Calculated properties

Task: estimate the r2SCAN result for NiZr6Cl15 (Im-3m).
Answer: Weiss temperature 48 K

Q: What does r2SCAN give for Ta5CrRu4 (P4/mmm)?
A: The Weiss temperature is 64 K.

Q: What does r²SCAN+U give for LiEuAs (Pnma)?
A: The Weiss temperature is 15 K.

Q: What does r2SCAN give for Ni3Pd3Se8 (R-3m)?
A: The Weiss temperature is 117 K.